Computed values

non-crystalline HfO$_{2}$ carrying 6.7 fluorine atoms per nm² of surface, surface Hf atom (bonded to 5 F and O, and to Cl of the adsorbate; 1.8 Å below the adsorbate-free surface's top heavy atom) beside intact adsorbed ZrCl4, surface coverage 0.84 nm⁻²; HSE06 ΔSCF on r2SCAN+rVV10 geometries (remark: its lab check passed, but had no case like this; one small patch, and a learned potential made the glass; the surface is metastable, as it has a lower form; a bond of the surface opens; less sure for a transition metal in a compound); Hf 4f7/2 core-level shift with respect to the substrate line: 1.28 eV